Calculated properties

formula  space group  system  method  remark  result
Ta segregated at the Σ5 (210)[001] symmetric tilt grain boundary in fcc Ir  -  solute coverage of one atom per 0.83 nm²  RPBE  the same calculation in r2SCAN missed its lab check  E_seg at the most favorable segregation site, relative to a substitutional site in bulk Ir (negative if bound) -0.16 eV
amorphous InGaZnO4  -  Ga atom (neighbours O at 1.81, 1.84 and 1.87 Å; nearest metal Ga at 2.87 Å; 1.84 Å from the defect) with the most spin in its sphere at an O vacancy (charge +1; the missing O was bonded to 1 In, 2 Ga and 1 Zn; nearest metals Ga at 1.8 Å, Zn at 2.1 Å, In at 2.3 Å, Ga at 2.3 Å and Ga at 3.4 Å)  LAK on r2SCAN geometries  a learned potential made the glass; it may ionize in a larger cell; this form is never the stable one in HSE06  s contribution to the local spin moment in the PAW sphere 0.086 electrons; np↑ − np↓ within the atomic PAW sphere 0.082 electrons; on-site d spin population (PAW sphere) 0.007 electrons
amorphous multicomponent oxide with In, Ga and Zn cations in a mole ratio of 2:2:1  -  O atom (bonded to 4 In and 1 Ga at 1.93 to 2.49 Å), quenched sample no. 2, free of defects  HSE06 on r2SCAN geometries  such values missed their lab check; a learned potential made the glass  ¹⁷O quadrupole coupling constant (C_Q) 1.78 MHz
gas-phase dissociative ionization e⁻ + SnMe3(OH) → SnMe2(OH) + CH3⁺ + 2 e⁻  -  -  B2GP-PLYP-D3(BJ)//ωB97X-D3(BJ)  not checked against measurements  0 K thermochemical threshold energy 12.64 eV
β-Si3N4  P63/m  C on N's site, charge 0, spin 1/2, on the N site with 3 Si at a mean 1.73 Å, about C3h symmetry, nucleus: C with 3 Si at 1.81 Å, part of the defect and with the most spin  DD-PBE0 on HSE06 geometries  -  A_iso(¹³C) 56.6 MHz; axial component b of the carbon-13 hyperfine tensor (A∥ = a + 2b) 65.7 MHz; Voronoi atomic spin population ρ 0.730 electrons
gas-phase reaction Ir(Me-amd)(C2H4)2 → Ir(C2H4)2 + Me-amd  -  Me-amd: N,N'-dimethylacetamidinato  r2SCAN-D4//PBE0-D3(BJ)  not checked against measurements  bond dissociation energy at 298 K (as an enthalpy) 318.5 kJ mol⁻¹
Ru_3 on clean α-Al2O3(0001)  -  without surface reaction  rev-vdW-DF2  the same calculation in r2SCAN+rVV10 missed its lab check; the flat form isn't level  energy of the heaped or upright form less the flat-lying form 0.23 eV
elementary step HCHO* + * → CH2* + O* on Mo(111)  -  -  non-spin-polarized r2SCAN+rVV10//rev-vdW-DF2 in VASP  the same calculation in rev-vdW-DF2 missed its lab check; these minima needn't be the lowest  intrinsic forward barrier from the minimum immediately before the transition state 0.669 eV; activation energy for the back reaction from the local minimum just after the saddle point 0.954 eV